DFT results

With rev-vdW-DF2, we obtain for BaSbSe2F (P21/c) (remark: doubtful: differences from other cells or methods may come from unequal k-meshes, smearings or other settings) a conduction-band effective mass of 0.41 m₀.
With GLLB-SC, we obtain for ScSbSe₃ (P2₁/m) a conduction-band effective mass of 0.68 m₀.
Calculations on Si₂S₃ (R3̄) with AK13 yield a conduction-band effective mass of 0.82 m₀.
Calculations on a two-dimensional crystal of AlGaSeS (P3m1) (thickness 1 layer) with LDA yield a conduction-band effective mass of 0.51 m₀.
Calculations on RuOsTe4 (P2/m) with GGA-PBEsol yield a conduction-band effective mass of 0.67 m₀.
With LDA, we obtain for a two-dimensional crystal of ordered HfS₀.₅Se₁.₅ (P2₁/m) (thickness 1 layer) (remark: doubtful) a conduction-band effective mass of 0.36 m₀.
With HSE12, we obtain for Cd₄SSe₂Te (Amm2) a conduction-band effective mass of 0.13 m₀.
Calculations on Ge₂N₂S (Cmc2₁) with AK13 yield a conduction-band effective mass of 0.48 m₀.
Calculations on BiAg₂SbO₂S₂ (Imma) with OFR2 yield a conduction-band effective mass of 0.27 m₀.
With WC, we obtain for RbSeS₂ (P1) a conduction-band effective mass of 0.78 m₀.
With HSE, we obtain for SrZn2Sb2O8 (P-3) a conduction-band effective mass of 0.41 m₀.
Calculations on silver antimony disulfide (Pnma) with r²SCAN yield a conduction-band effective mass of 0.37 m₀.
With HSE, we obtain for Sn₃SiSeO₇ (C2) a conduction-band effective mass of 0.27 m₀.
Calculations on a two-dimensional crystal of magnesium diiodide (P3m1) (thickness 1 layer) with rVV10 yield a conduction-band effective mass of 0.41 m₀.
Calculations on SnZn₂GeAs₄ (I4̄) with HSE yield a conduction-band effective mass of 0.05 m₀.
Calculations on PtHfS₃Se (Pm) with HSE06+D3 yield a conduction-band effective mass of 0.44 m₀.
With GGA-PBEsol, we obtain for Zn₂Cd₂S₃Se (R3m) a conduction-band effective mass of 0.12 m₀.
With r²SCAN+D4, we obtain for CsRbAs3 (Fmmm) (remark: doubtful) a conduction-band effective mass of 0.61 m₀.
With vdW-DF-cx, we obtain for Bi2InO4F (C2/m) a conduction-band effective mass of 0.49 m₀.
With GGA-PBEsol, we obtain for CaBiS2Cl (C2/m) a conduction-band effective mass of 0.36 m₀.
Calculations on CdLaKF₆ (P6̄) with HSE yield a conduction-band effective mass of 0.65 m₀.
Calculations on ordered Sn₁.₅Si₁.₅N₄ (Pm) with HSE yield a conduction-band effective mass of 0.32 m₀.
With HSE06+D3, we obtain for CdI2-type silicon(IV) sulfide a conduction-band effective mass of 0.38 m₀.
Calculations on FeBaO₆I (P312) with r²SCAN+rVV10 (remark: not the ground state) yield a conduction-band effective mass of 1.09 m₀.
With AM05, we obtain for Cs3KH4S2Se2 (P1) a conduction-band effective mass of 0.37 m₀.
With SCAN+rVV10, we obtain for Ba3CaO4 (Pm-3m) a conduction-band effective mass of 0.52 m₀.
Calculations on La3CuO6 (P2/m) with EV93 (remark: doubtful) yield a conduction-band effective mass of 1.99 m₀.
Calculations on ordered In₀.₅Al₀.₅Cl₃ (C2) with rVV10 yield a conduction-band effective mass of 0.69 m₀.
Calculations on In4SeS7 (Cm) with LDA (remark: doubtful: the gap is so narrow that the bands may be inverted) yield a conduction-band effective mass of 0.19 m₀.
With GGA-PBEsol, we obtain for NaIrS2 (P-3m1) a conduction-band effective mass of 0.37 m₀.
With MS1, we obtain for LaLuTa2N4O2 (Fmm2) a conduction-band effective mass of 0.45 m₀.
With HSE, we obtain for HgSb₂SeSCl₂ (Cm) (remark: doubtful: it relaxed to a cell whose proportions differ from the given one's by over 8%) a conduction-band effective mass of 0.27 m₀.